AlBr3 adsorbed on bare Cu(111), coverage 1.14 per nm², intact; r²SCAN+rVV10; d<sub>min</sub>(Br_ads-Cu_surf): 2.70 Å; d<sub>min</sub>(Al_ads-Cu_surf): 2.44 Å; largest Al-Br bond length change upon adsorption: 0.329 Å
the reaction CH3C(C)CC(CH2)CH2* → CH3C(C)CC(CH)CH2* + H* on Ru(10-15); harmonic transition-state theory on rev-vdW-DF2 (remark: this method missed its lab check on barriers); log10 k<sub>fwd</sub> (s⁻¹) at 200 °C: 7.5; log10 k<sub>fwd</sub> (s⁻¹) at 300 °C: 8.5; log10 k<sub>fwd</sub> (s⁻¹) at 400 °C: 9.2; 300 °C reverse rate constant per site at unit coverages, log10(k/s⁻¹): 6.5
adsorbate-free Co(0001) surface, ordered monolayer of the thiol C4H10S (R-SH → RS* + ½ H2, R = butyl), packing density 4.76 molecules/nm², 1 per supercell; rev-vdW-DF2; tail gauche bond count: 0 per cell; average number of bonds to the surface: 3 per molecule; mean S_ads–Co_surf bond length: 2.26 Å
amorphous InGaO_x (In/Ga = 1/1), O atom (bonded to 1 In and 2 Ga; 3.26 Å from the defect) at interstitial H (charge +1; as a hydroxyl; nearest metals Ga at 2.4 Å, In at 2.6 Å, Ga at 2.9 Å, In at 3.0 Å and In at 3.2 Å); r2SCAN (remark: not checked against measurements; a learned potential made the glass; without the cell's charged background, about 0.2 eV higher per unit of positive charge; with the core hole its sign may differ); initial-state O 1s core-level shift (CLS) from the mean O binding energy in the defect-free film: -0.17 eV; initial-state O 1s core-level binding energy shift relative to the same atom in the defect-free structure: 0.02 eV
gaseous [AlF3]2, name: aluminium trifluoride dimer; B2GP-PLYP-D3(BJ)//ωB97X-D3(BJ) (remark: not checked against measurements); electron affinity at the fixed neutral geometry: 0.05 eV; adiabatic electron affinity (rearranged anion): 1.19 eV; vertical electron detachment energy of the rearranged anion: 4.06 eV
1.56 at.% Al-substituted Ge (Fd-3m, impurity density 6.8×10²⁰ cm⁻³), periodic arrangement of neutral dopant atoms, undoped bulk r2SCAN cell dimensions, without spin-orbit coupling, E<sub>CBM</sub> evaluated at L; TASK on r²SCAN geometries (remark: the same calculation in HSE06 missed its lab check); optical band gap widening of the undoped host with the same number of holes in the rigid-band model: 0.671 eV; optical mass m<sub>opt</sub> of the pristine host in the rigid-band approximation (RBA) at equivalent hole doping: 0.267 mₑ; unscreened free-carrier plasma energy from rigid emptying of the undoped host's valence bands to the same hole concentration: 1.88 eV
thermal ALD of Rh on Rh(111) from Rh(C2H4)2(acac), then H2O, doses: 10 Pa for 2 s then 100 Pa for 10 s, with 5 s purges, acac: acetylacetonate; a mean-field microkinetic model on optB88-vdW//rev-vdW-DF2 (worse than guessing on published processes) (remark: this model missed its lab check; the model has no sink for the precursor's carbon, so any that stays limits growth; no growth of Rh, with solid C favoured; that may be false, as this functional puts deposition too far uphill; not yet steady); net areal density of Rh atoms added per cycle at 100 °C: 0.00 atoms/nm²
thermal atomic layer deposition of Mo on Mo(321) from MoOCl<sub>4</sub> and H<sub>2</sub>O, with MoOCl<sub>4</sub> dosed first, doses: 10 Pa for 2 s then 100 Pa for 10 s, with 5 s purges; a mean-field microkinetic model on optB88-vdW//rev-vdW-DF2 (worse than guessing on published processes) (remark: this model missed its lab check; every site acts as a step edge in the model; saturation is unsure, as dense layers rebuild the surface; no growth of Mo, with solid MoO2 favoured; that may be false, as this functional puts deposition too far uphill); net areal density of Mo atoms added per cycle at 100 °C: 0.00 atoms/nm²; net areal density of Mo atoms added per cycle at 200 °C: 0.00 atoms/nm²; net areal density of Mo atoms added per cycle at 300 °C: 0.00 atoms/nm²; net areal density of Mo atoms added per cycle at 400 °C: 0.00 atoms/nm²